DFT results

crystal  theory  result
P42/mnm SnO2(110) on F-43m BAs(110)  r2SCAN+rVV10 with HSE06 band edges  valence offset (film less substrate) -2.74 eV; conduction offset (film less substrate) -1.65 eV
R-3m MoB2(10-14)/Cmcm NiB(110) stack  r2SCAN+rVV10  work of separation 4.12 J/m²; shortest distance across 1.75 Å; contact potential 0.04 eV
ZnO–Mg0.0625Cd0.125Zn0.8125O heterointerface grown on ZnO(0001)  HSE06 with spin–orbit coupling  electron barrier from the first layer into the second -0.210 eV; theoretical first layer's gap 2.472 eV; theoretical second layer's gap 2.219 eV
Al0.0625Ga0.9375As0.9375Sb0.0625–AlSb0.125As0.875 heterointerface grown on GaAs(001)  HSE06 with spin–orbit coupling  electron barrier from the first layer into the second 0.019 eV; hole barrier from the first layer into the second 0.379 eV; theoretical first layer's gap 1.226 eV; theoretical second layer's gap 1.624 eV